Computed values

MgKCsSe2 (space group P-4m2), under 1.5 GPa by PBEsol (remark: doubtful) → harmonic average of the effective mass of holes over crystal directions 1.252 m0